According to r2SCAN+rVV10, a surface Si atom (bonded to 3 Ge, and to S of the adsorbate; 0.5 Å below the adsorbate-free surface's top heavy atom) beside reacted H2S (split into SH (on Si) and H (on Ge)) on pristine Si0.5Ge0.5(100) with buckled dimers in a p(2×2) arrangement (adsorbed at a surface density of 0.82 × 10¹⁴ per cm²) (remark: one random arrangement of the alloy; other products may be lower) has a shortest Si-Ge bond distance of 2.39 angstrom, a longest Si–Ge bond of 2.46 angstrom and a d(Si–S_ads) of 2.15 angstrom.